Compound, Space group, Method, Result
AuPd8Pt3, "P-1, #2", DFT (r2SCAN), μ_0M_s 0.28 T; spin polarization P at the Fermi energy -53 %
CoFeIr, "I4mm, #107", DFT (r2SCAN), μ_0M_s 1.81 T; spin polarization P at the Fermi energy -40 %
EuK2O12P4, "I-4, #82", DFT (r2SCAN), μ_0M_s 0.29 T
Ba3CaO9Sn2, "P-3m1, #164", DFT (r2SCAN), μ_0M_s 0.10 T; spin polarization P at the Fermi energy -100 %
Co3P2Y, "Pmmn, #59", DFT (r2SCAN), μ_0M_s 0.17 T; spin polarization P at the Fermi energy 26 %
Ba2FeO6Sn, "P4/mmm, #123", r2SCAN+U, μ_0M_s 0.35 T; spin polarization P at the Fermi energy 100 %
F6InNiTl, "P312, #149", r2SCAN+U, μ_0M_s 0.15 T
BaCa2Cl8Mn, "P2/m, #10", r2SCAN+U+rVV10, μ_0M_s 0.17 T
CuFeS4, "P2/m, #10", DFT (r2SCAN), μ_0M_s 0.036 T; spin polarization P at the Fermi energy -6 %
CaHfNi10, Pmmm, DFT (r2SCAN), μ_0M_s 0.30 T; spin polarization P at the Fermi energy -51 %
La4PN2, Cmcm, DFT (r2SCAN), μ_0M_s 0.029 T; spin polarization P at the Fermi energy -25 %
Au3GaPd12, "P4/mmm, #123", DFT (r2SCAN), μ_0M_s 0.029 T; spin polarization P at the Fermi energy -10 %